{"compound": "Ag2Mg3Sr4", "space_group": "C2/m", "method": "r²SCAN", "ΔEf [eV/atom]": -0.1}
{"compound": "MgRh2Zn3", "space_group": "P21/m", "method": "r²SCAN", "ΔEf [eV/atom]": -0.4}
{"compound": "Fe4Sn6Sr", "space_group": "Fmm2", "method": "r²SCAN", "ΔEf [eV/atom]": 0.0}
{"compound": "Ba2LaRhO6", "space_group": "Fm-3m", "method": "r²SCAN", "ΔEf [eV/atom]": -2.5}
{"compound": "CsI4RbSn", "space_group": "I4mm", "method": "r2SCAN+rVV10", "ΔEf [eV/atom]": -1.2}
{"compound": "CrSb2O2Se3", "space_group": "I4/mmm", "method": "r²SCAN", "ΔEf [eV/atom]": -0.7}
{"compound": "MgO4Ti2", "space_group": "P1", "method": "r2SCAN+U", "ΔEf [eV/atom]": -3.1}
{"compound": "Pt2Sn2Zn3", "space_group": "P63/mmc", "method": "r²SCAN", "ΔEf [eV/atom]": -0.5}
{"compound": "Ta8Sn", "space_group": "I4/mmm", "method": "r²SCAN", "ΔEf [eV/atom]": 0.0}
{"compound": "Mg2RuAl", "space_group": "P4mm", "method": "r²SCAN", "ΔEf [eV/atom]": -0.3}
{"compound": "Si4Ti2W3", "space_group": "P21/c", "method": "r²SCAN", "ΔEf [eV/atom]": -0.4}
{"compound": "CaCuMnTe3", "space_group": "P21/m", "method": "r2SCAN+rVV10", "ΔEf [eV/atom]": -0.8}